DFT results

hydroxylated (101) face of α-cristobalite SiO2 with 4.9 OH nm⁻² present as single silanols, band of the O-H stretch of weakly hydrogen-bonded OH bonded to Si (one mode per cell) at the reacting site before the step Zn-O-H* + Hf(NMe2)4 → Zn-O-Hf(NMe2)3* + HNMe2 (earlier: ZnMe2 binds at O-H and loses Me as CH4, then H2O replaces the grafted group's Me with OH, releasing CH4), 1.6 nm² cell / rev-vdW-DF2 / mean length of the stretching bonds: 0.980 Å